DFT results

V_O defect in amorphous In-Zn oxide, In/Zn = 5/1, mean across samples
functional: HSE06 (relaxed in HSE06)
remark: a learned potential made the glass; not checked against measurements; the RPA puts such levels lower in energy; some of its traps are shallow in r2SCAN, and may ionise in a larger cell
E_CBM − ε(+2/0), each charge state in its own ground-state site: -0.59 eV

tetragonal BaTiO3 in P4mm, Mo on Ti's site, in the growth that favours it most, with chemical potentials relative to the elements of 0 eV for Mo and -3.85 eV for Ti
functional: r2SCAN with HSE06 band edges
remark: the perfect host is probably unstable at 0 K; the defect may not keep this charge in a larger cell; not checked against measurements
ΔE_f(q = -3) with the Fermi energy at the VBM: 10.40 eV

the gas-phase dissociation GeMe3I⁻ (in loosely held pieces) → GeMe2I⁻ + CH3
functional: ωB97M-V//ωB97X-D3(BJ)
remark: not checked against measurements
E_diss at 0 K: 1.26 eV

the gas-phase reaction BCl2(NC4H8) → BCl2 + NC4H8, NC4H8: pyrrolidino
functional: PBE0-D3(BJ)
B-N bond length to the leaving ligand in the reactant: 1.381 Å
summed Wiberg-Mayer bond order to the departing ligand: 1.33
relaxed bond force constant k_relaxed for the bond that dissociates: 692 N/m
sum of Bader atomic charges over the leaving ligand in the reactant: -0.67 e
electronic dissociation energy to unrelaxed fragments: 541 kJ mol⁻¹

wurtzite-structure AlN containing 8.33 at.% zinc and 8.33 at.% hafnium relative to total cations, (0001) film, biaxial strain ε = 0%, one Al40Zn4Hf4N48 quasirandom cell, no domain walls
functional: r2SCAN+rVV10
remark: this method missed its lab check
clamped-film piezoelectric coefficient d33,f along the film normal: 5.43 pm/V

amorphous InGaZnO4 with a low mass density of 4.75 g cm⁻³, O atom (bonded to 1 In, 1 Ga and 1 Zn; 3.89 Å from the defect) at interstitial H (charge -1; as a hydroxyl; nearest metals Zn at 2.4 Å, In at 2.7 Å, In at 2.8 Å, Zn at 2.9 Å and In at 2.9 Å)
functional: DFT-r2SCAN
remark: such values missed their lab check; a learned potential made the glass; metals trap two of the electrons, and in HSE06 such forms are almost never as stable as charge +1; includes a lasting rearrangement of the glass
nuclear quadrupole coupling constant C_Q of ¹⁷O: 4.67 MHz
η_Q: 0.37

*SiHI2 → *SiI2 + *H on CoSi2(111) (Si-terminated)
functional: RPBE//rev-vdW-DF2
remark: not checked against measurements
reaction energy relative to isolated adsorbed species, without coadsorbate interactions: -0.26 eV

threefold-coordinated Si with two C and one N neighbours and an unpaired dangling bond, near the nitrided SiO2/4H-SiC(11-20) interface, 0.6 Å into the 4H-SiC from interface 2, total charge 0, reaction: Si• + HF → Si-F + H
functional: HISS
remark: one path at one site in one model; not checked against measurements
initial-state energy relative to the isolated neutral dangling bond and gas-phase HF: 0.42 eV
E_TS relative to neutral DB + HF(g): 1.30 eV
final-state energy on the reaction path, measured from the unreacted neutral dangling bond and isolated HF: -0.56 eV
reaction energy at infinite separation of reactants and products: -0.67 eV

amorphous In-Ga-Zn oxide (In:Ga:Zn = 3:1:1), Ga atom (bonded to 4 O; 3.14 Å from the defect) at interstitial H (charge -1; as H on metal; nearest metals In at 1.8 Å, Ga at 1.8 Å, In at 3.1 Å, Ga at 3.1 Å and In at 3.4 Å)
functional: LAK on r2SCAN geometries
remark: such values missed their lab check; a learned potential made the glass; usually not the lowest form at this charge; the sign means little, as η is near 1
C_Q(⁷¹Ga): -8.9 MHz

HfZrO4 in P-1, No. 2, hafnium-site germanium, alloy with an ordered atomic arrangement
functional: DD-RSH-CAM
lower end of the stable charge-state range: -2 e

AlN with 6.25% cation-site Ge doping compensated by 2.08% cation-site vacancies in the layered-hexagonal (h-BN-type) phase, layers held planar, cell and ions relaxed to zero stress, single Al44Ge3N48 SQS cell
functional: DFT-r2SCAN
remark: not checked against measurements
total energy relative to the wurtzite structure: 233.4 meV per formula unit

gas-phase reaction Ru(tmm)(CO)2 + Si(OH)(CH3)(OSiH3)2 → RuH(OSi(CH3)(OSiH3)2)(tmm)(CO)2, second reactant: a molecular model of a silanol beside a methyl; surface modeled: a low-k organosilicate; tmm: trimethylenemethane
functional: ωB97X-D3(BJ)
remark: the pair has a much lower bound form, so the molecule may stay on the site instead; a species has a lower, rearranged form; a species is a high-lying triplet, not what would really form
Δ_rS(298 K, 1 bar): -178.0 J/(mol K)
reaction zero-point energy change ΔE_ZPE: -11.9 kJ mol⁻¹

gas-phase reaction InCl2 → InCl + Cl
functional: PBE0-D3(BJ)
remark: not checked against measurements
bond dissociation enthalpy at 298 K: 191.1 kJ mol⁻¹
ΔS_rxn at 298 K and 1 bar: 102 J/(mol K)

polar orthorhombic (Pca21) HfO2 with Al on 3.12% of the cation sites, Gd on 3.12% of the cation sites and compensating vacancies on 1.56% of the O sites, stress-free, one quasi-random Hf30AlGdO63 cell, uniform polarization reversal through the tetragonal structure
functional: DFT (LDA)
remark: not checked against measurements; the tetragonal structure is distorted
energy barrier for polarization reversal: 56.6 meV per formula unit
E_reversed − E_initial (dopants fixed in place): 5.7 meV per formula unit
spontaneous polarisation along c, taken as half the switched charge: 50.8 μC/cm2

reaction SiF2I2(a) → SiFI2(a) + F(a) on δ-Ni2Si(100), Ni termination, b < a < c axis convention
functional: harmonic transition-state theory on RPBE//rev-vdW-DF2
remark: the path may rise further; only an estimate, as no saddle converged; further bonds break past the saddle
log₁₀ of the forward rate constant k_f (s⁻¹) at 200 °C: 8.6
log₁₀ of the forward rate constant k_f (s⁻¹) at 300 °C: 9.2
log₁₀ of the forward rate constant k_f (s⁻¹) at 400 °C: 9.7
log10 of the site-normalized backward rate constant in s⁻¹ at unit coverages, 300 °C: 4.5
log10 of the probability of reaction per surface impingement from the gas at 300 °C: -4.6

the reaction CuCl* → Cu* + Cl* on Al-terminated θ-CuAl2(001) precovered with 3.4 CH3CH(CH2)CH3 per nm², 1.46 nm² cell
functional: r2SCAN+rVV10//rev-vdW-DF2
remark: this method puts whole depositions too far uphill; the surface itself rearranges
reaction energy relative to isolated adsorbed species, without coadsorbate interactions: -0.62 eV